Simulation summary

compound & system & functional & remark & result \\
\hline
transition structure for formation of SiH$_3$Cl and AlH$_2$(CH$_3$) via gas-phase ligand exchange of SiH$_2$ClCH$_3$ with AlH$_3$ & singlet reaction channel & ωB97X-D3(BJ) & - & forming Al–C bond length 2.12 angstrom; Mayer bond order (MBO) of the Al–C bond being formed 0.53 \\
anatase TiO$_2$(001) hydroxylated to 4.7 terminal OH groups/nm² & surface Ti atom (bonded to 5 O, and to O of the adsorbate; 1.6 Å below the adsorbate-free surface's top heavy atom; one of 2 alike) beside reacted MeSO3H (split into CH3O3S (on Ti) and H (on O)), at a coverage of 0.78/nm² & r²SCAN ΔSCF on r²SCAN+rVV10 geometries & its lab check passed, but had no case like this; the real surface's full reconstruction is left out; other products may be lower; less sure for a transition metal in a compound & Ti 2p3/2 core-level shift with respect to the substrate line 0.09 eV; Ti 2p3/2 BE shift from the substrate line (initial-state part only) -0.05 eV; screening component of the substrate-referenced titanium 2p3/2 binding-energy shift 0.14 eV \\